Calculated properties

Ga3Ag3Ca2 in Pm, No. 6, +1.5% (010) biaxial strain / DFT-PBE / distance from Ca to its farthest first-shell neighbor 3.940 Å / perpendicular strain ε⊥ along the (010) normal -1.068 %
MoCaO3 in Cmcm, No. 63 / DFT-PBEsol / distance from Ca to its farthest first-shell neighbor 2.523 Å
orthorhombic CaBr2, [010] axis strained uniaxially by -0.5% / DFT-PBEsol / distance from Ca to its farthest first-shell neighbor 2.888 Å / avg. transverse strain εT 0.211 %
CaBaSb4 in Pm, No. 6, -0.8% (001) biaxial strain / DFT-PBE / distance from Ca to its farthest first-shell neighbor 3.587 Å / perpendicular strain ε⊥ along the (001) normal 0.808 %
Ba2CaAs2 in Cmc21, +1.2% biaxial strain in the (001) plane / DFT-PBEsol / distance from Ca to its farthest first-shell neighbor 3.008 Å / perpendicular strain ε⊥ along the (001) normal -1.342 %
CaCeCuO4 in Aem2, +1% biaxial strain in the (001) plane / DFT (LDA) / distance from Ca to its farthest first-shell neighbor 2.665 Å / perpendicular strain ε⊥ along the (001) normal -0.919 %
CdCa3F8 in Cmmm, No. 65, [001] axis strained uniaxially by -2% / DFT-PBE / distance from Ca to its farthest first-shell neighbor 2.402 Å / avg. transverse strain εT 0.697 %
Mn4CaEuP4 in P2/m, No. 10, -0.8% (001) biaxial strain / DFT-PBE / distance from Ca to its farthest first-shell neighbor 2.908 Å / perpendicular strain ε⊥ along the (001) normal 0.471 %
Zn2Ca in Imma, No. 74 / DFT-PBEsol / distance from Ca to its farthest first-shell neighbor 3.701 Å
Cu3Zn2Ca in Cmmm, No. 65, [100] axis strained uniaxially by -3% / DFT-r2SCAN / distance from Ca to its farthest first-shell neighbor 3.287 Å / avg. transverse strain εT 0.884 %
CdCaBr4 in P2/m, No. 10, [001] axis strained uniaxially by -3% / PBE+D3(BJ) / distance from Ca to its farthest first-shell neighbor 2.877 Å / avg. transverse strain εT 0.918 %
diopside (MgCaSi2O6), [010] axis strained uniaxially by +0.75% / DFT-PBE / distance from Ca to its farthest first-shell neighbor 2.835 Å / avg. transverse strain εT -0.162 %
CaCH2O3Cl in C2/m, -1% biaxial strain in the (001) plane / DFT-r2SCAN / distance from Ca to its farthest first-shell neighbor 2.483 Å / perpendicular strain ε⊥ along the (001) normal 0.815 %
cotunnite-type CaH2 in Pnma, No. 62 / DFT-PBE / distance from Ca to its farthest first-shell neighbor 2.617 Å
CuCaOS in Pmmm, No. 47, pressurized to 20 GPa / DFT-PBE / distance from Ca to its farthest first-shell neighbor 2.630 Å / ΔV/V0 -18.42 %